{"formula": "a-InGaZnO4 obtained at a quenching rate of 3 K ps⁻¹", "case": "O atom (bonded to 3 Ga at 1.83 to 1.84 Å), defect-free, melt-quenched sample 4", "xc": "r2SCAN", "remark": "such values missed their lab check; a learned potential made the glass", "nuclear quadrupole coupling constant C_Q of ¹⁷O [MHz]": 5.16, "η (EFG)": 0.35}